Simulation summary

PET-MAD-S 1.6+D3(BJ) (machine-learned potential) run on rhombohedral indium monotelluride (space group R3m, rhombohedral), atomically thin sheet, 3-layer stack finished: cleavage energy Ecl = 0.30 J m⁻²
rev-vdW-DF2 run on rhombohedral HfSnO3 (space group R-3, rhombohedral), atomically thin sheet, 1L finished: cleavage energy Ecl = 0.19 J m⁻²
PBE+D3(BJ) run on trigonal WSSe (space group P-3m1, trigonal), atomically thin sheet, 3-layer stack finished: cleavage energy Ecl = 0.59 J m⁻²
PBE+D3(BJ) run on 1T-titanium ditelluride (space group P-3m1, trigonal), atomically thin sheet, 2-layer stack finished: cleavage energy Ecl = 0.67 J m⁻²
PBE+D3(BJ) run on monoclinic ordered In0.75Ga0.25Se (space group Pm, monoclinic), atomically thin sheet, 1L finished: cleavage energy Ecl = 0.31 J m⁻²
PBE+D3(BJ) run on trigonal Pt2SnS6 (space group P-31m, trigonal), atomically thin sheet, 1L finished: cleavage energy Ecl = 0.37 J m⁻²
PBE+D3(BJ) run on BiSbI6 (space group P312), sheet, 1 layer finished: cleavage energy Ecl = 0.20 J m⁻²
PET-MAD-S 1.6+D3(BJ) (machine-learned potential) run on monoclinic ZrHf3SSe7 (space group Cm, monoclinic), atomically thin sheet, 1L finished: cleavage energy Ecl = 0.34 J m⁻²
PBE+D3(BJ) run on monoclinic Sb3GaSe4Te2 (space group Cm, monoclinic), atomically thin sheet, 1L finished: cleavage energy Ecl = 0.46 J m⁻²
PBE+D3(BJ) run on ScSbSeTe2 (space group R3m), sheet, 2 layers finished: cleavage energy Ecl = 0.75 J m⁻²
PBE+D3(BJ) run on 1T-hafnium disulfide (space group P-3m1, trigonal), atomically thin sheet, 5-layer stack finished: cleavage energy Ecl = 0.43 J m⁻²
PBE+D3(BJ) run on monoclinic BiSbTe3 (space group P2/m, monoclinic), atomically thin sheet, 2-layer stack finished: cleavage energy Ecl = 0.45 J m⁻²